Calculations on KRhTeSe [R3m] with RPA@r²SCAN yield a mixing energy relative to KRhSe$_2$ and KRhTe$_2$ in the R$\bar{3}$m structure of 9.118 meV atom⁻¹.
Calculations on K$_3$Rh$_3$Te$_5$Se [Cm, monoclinic] with r²SCAN+SOC (remark: doubtful: it includes the strain energy of another functional's geometry) yield a mixing energy relative to KRhSe$_2$ and KRhTe$_2$ in the R$\bar{3}$m structure of 10.50 meV atom⁻¹.